DFT results

ωB97M-V//ωB97X-D3(BJ) predicts that the gas-phase ion-pair formation e⁻ + InCl(NMe3) → In(NMe3)⁺ + Cl⁻ + e⁻ (remark: not checked against measurements) has a thermochemical threshold energy at 0 K of 5.78 eV.

r2SCAN-D4//ωB97X-D3(BJ) predicts that the gas-phase dissociative electron attachment e⁻ + Mo(NtBu)(NMe2)2 → Mo(NMe2)2⁻ + NtBu (remark: not checked against measurements; the double hybrid and the other functionals disagree; a ground state's spin is unsure) has a thermochemical threshold energy at 0 K of 4.18 eV.

B2GP-PLYP-D3(BJ)//ωB97X-D3(BJ) gives the gas-phase ion-pair formation e⁻ + RuEt(CO)2 → Ru(CO)2⁻ + C2H5⁺ + e⁻ (remark: not checked against measurements) a thermochemical threshold energy at 0 K of 9.10 eV.

ωB97M-V//ωB97X-D3(BJ) gives the gas-phase dissociative electron attachment e⁻ + MgCp(NHMe) → MgCp + NHMe⁻ (remark: not checked against measurements) a thermochemical threshold energy at 0 K of 2.84 eV.

r2SCAN-D4//ωB97X-D3(BJ) predicts that the reaction RuClBr(g) + e⁻ → RuCl(g) + Br⁻(g) (remark: not checked against measurements) has a thermochemical threshold energy at 0 K of 0.37 eV.

B2GP-PLYP-D3(BJ)//ωB97X-D3(BJ) predicts that the gas-phase electron–PtCl(CO) collision process yielding the Pt(CO)⁺ fragment ion, a neutral Cl atom and 2 free electrons (remark: not checked against measurements) has a thermochemical threshold energy at 0 K of 12.33 eV.

r2SCAN-D4//ωB97X-D3(BJ) predicts that Br atom elimination from MnBr₃ upon gas-phase electron capture to leave the MnBr₂⁻ anion (remark: not checked against measurements) has a thermochemical threshold energy at 0 K of 0.33 eV.

PBE0-D3(BJ)//ωB97X-D3(BJ) gives the gas-phase dissociative electron attachment e⁻ + GaCl2(NMe3) → GaCl(NMe3) + Cl⁻ (remark: not checked against measurements) a thermochemical threshold energy at 0 K of -0.81 eV.

PBE0-D3(BJ)//ωB97X-D3(BJ) gives the gas-phase dissociative electron attachment e⁻ + SiMe2(OH)2 → SiMe2(OH) + OH⁻ (remark: not checked against measurements) a thermochemical threshold energy at 0 K of 3.92 eV.

CCSD(T)//ωB97X-D3(BJ) gives the gas-phase dissociative ionization e⁻ + n-C5H12 → CH3CH2CHCH2CH3 + H⁺ + 2 e⁻ (parent molecule: pentane) a thermochemical threshold energy at 0 K of 17.79 eV.

PBE0-D3(BJ)//ωB97X-D3(BJ) predicts that the gas-phase dissociative electron attachment e⁻ + AlCpMe2 → AlMe2⁻ + Cp (remark: not checked against measurements) has a thermochemical threshold energy at 0 K of 2.54 eV.

B2GP-PLYP-D3(BJ)//ωB97X-D3(BJ) gives the gas-phase dissociative ionization e⁻ + ScCl2I → ScClI⁺ + Cl + 2 e⁻ (remark: not checked against measurements) a thermochemical threshold energy at 0 K of 12.17 eV.

B2GP-PLYP-D3(BJ)//ωB97X-D3(BJ) predicts that the gas-phase electron-impact dissociative ionization YI₂(OH) + e⁻ → OH⁺ + YI₂ + 2e⁻ (remark: not checked against measurements) has a thermochemical threshold energy at 0 K of 18.41 eV.

PBE0-D3(BJ)//ωB97X-D3(BJ) predicts that the gas-phase ion-pair formation e⁻ + Ni(CO)3(thf) → Ni(CO)2(thf)⁻ (as loosely held pieces) + CO⁺ + e⁻ (thf: tetrahydrofuran) (remark: not checked against measurements; the double hybrid and the other functionals disagree) has a thermochemical threshold energy at 0 K of 14.82 eV.

B2GP-PLYP-D3(BJ)//ωB97X-D3(BJ) gives the gas-phase dissociative ionization e⁻ + ZnMe2(NHMe2) → ZnMe(NHMe2)⁺ + CH3 + 2 e⁻ (remark: not checked against measurements) a thermochemical threshold energy at 0 K of 7.79 eV.

ωB97M-V//ωB97X-D3(BJ) gives the reaction SOI₂(g) + e⁻ → SI₂(g) + O⁻(g) (remark: not checked against measurements) a thermochemical threshold energy at 0 K of 2.28 eV.

ωB97M-V//ωB97X-D3(BJ) predicts that the gas-phase ion-pair formation e⁻ + ZrEtCl → ZrCl⁺ + C2H5⁻ + e⁻ (remark: not checked against measurements; a ground state's spin is unsure) has a thermochemical threshold energy at 0 K of 9.73 eV.

PBE0-D3(BJ)//ωB97X-D3(BJ) predicts that the gas-phase dissociative ionization e⁻ + tBuCOOH → CH3C(CH2)(CH3)C(O)OH⁺ (rearranged) + H + 2 e⁻ (parent molecule: pivalic acid) has a thermochemical threshold energy at 0 K of 10.82 eV.

ωB97M-V//ωB97X-D3(BJ) predicts that the gas-phase dissociative ionization e⁻ + SnMe3(O2CH) → SnMe2(O2CH)⁺ + CH3 + 2 e⁻ (remark: not checked against measurements) has a thermochemical threshold energy at 0 K of 9.12 eV.

PBE0-D3(BJ)//ωB97X-D3(BJ) gives the gas-phase dissociative electron attachment e⁻ + Mo(PhEt)(CO) → Mo(PhEt)⁻ + CO (PhEt: ethylbenzene) (remark: not checked against measurements) a thermochemical threshold energy at 0 K of 1.68 eV.

PBE0-D3(BJ)//ωB97X-D3(BJ) gives the H⁻ + CHFCHCH₂⁺ ion-pair channel of gas-phase CH₂FCH=CH₂ under electron impact (parent molecule: 3-fluoropropene) (remark: not checked against measurements) a thermochemical threshold energy at 0 K of 10.68 eV.

B2GP-PLYP-D3(BJ)//ωB97X-D3(BJ) gives the gas-phase dissociative electron attachment e⁻ + Si(O)Me2 → SiMe2⁻ + O (remark: not checked against measurements) a thermochemical threshold energy at 0 K of 6.19 eV.

r2SCAN-D4//ωB97X-D3(BJ) gives the gas-phase ion-pair formation e⁻ + SH(OiPr) → SH⁻ + OiPr⁺ (rearranged) + e⁻ (remark: not checked against measurements) a thermochemical threshold energy at 0 K of 5.87 eV.

ωB97M-V//ωB97X-D3(BJ) gives the gas-phase dissociative ionization e⁻ + RuF2(OH) → RuF2⁺ + OH + 2 e⁻ (remark: not checked against measurements) a thermochemical threshold energy at 0 K of 12.70 eV.

B2GP-PLYP-D3(BJ)//ωB97X-D3(BJ) gives neutral loss of NCO on electron ionization of gaseous Si(NCO)₂ (products: Si(NCO)⁺ + NCO + 2 e⁻) (remark: not checked against measurements) a thermochemical threshold energy at 0 K of 11.70 eV.

PBE0-D3(BJ)//ωB97X-D3(BJ) gives the fragmentation of gaseous MgBr(NH₂) into MgBr and NH₂⁻ upon electron capture (remark: not checked against measurements) a thermochemical threshold energy at 0 K of 2.78 eV.

CCSD(T)//ωB97X-D3(BJ) gives the gas-phase ion-pair formation e⁻ + SiEtCl2 → SiCl2⁻ + C2H5⁺ + e⁻ (remark: not checked against measurements) a thermochemical threshold energy at 0 K of 8.80 eV.

B2GP-PLYP-D3(BJ)//ωB97X-D3(BJ) gives the gas-phase dissociative electron attachment e⁻ + Mo(NH2)3 → Mo(NH2)2 + NH2⁻ (remark: not checked against measurements) a thermochemical threshold energy at 0 K of 2.97 eV.

B2GP-PLYP-D3(BJ)//ωB97X-D3(BJ) gives the fragmentation of gaseous SnCl₃(OSiH₃) into SnCl₃ and SiH₃O⁻ upon electron capture (remark: not checked against measurements) a thermochemical threshold energy at 0 K of 0.67 eV.

B2GP-PLYP-D3(BJ)//ωB97X-D3(BJ) gives Br atom elimination from SF₂Br upon gas-phase electron capture to leave the SF₂⁻ anion (remark: not checked against measurements) a thermochemical threshold energy at 0 K of -1.05 eV.

r2SCAN-D4//ωB97X-D3(BJ) gives the gas-phase electron-impact dissociative ionization TeF + e⁻ → Te⁺ + F + 2e⁻ (remark: not checked against measurements) a thermochemical threshold energy at 0 K of 12.55 eV.

ωB97M-V//ωB97X-D3(BJ) gives gas-phase dissociative attachment (e + Si₂H₅ → SiH₃ + SiH₂⁻) (remark: not checked against measurements) a thermochemical threshold energy at 0 K of 1.33 eV.